Computed values

[r²SCAN+U] V₂CrO₆ (space group P2₁, #4): density = 4.64 g/cm³, energy above competing phases = 26 meV/atom